First-principles data

| compound | system | functional | remark | segregation energy from the ninth atomic layer to the top atomic layer, with that site's H released to the gas as ½ H2, negative if favourable [eV] |
|---|---|---|---|---|
| H-covered Si(001)-2×1, strained by −3.0% in its plane | neutral Te atom on Si's site, 2.22 nm² cell | rev-vdW-DF2//r2SCAN+rVV10 | r2SCAN+rVV10 missed its lab check | -1.58 |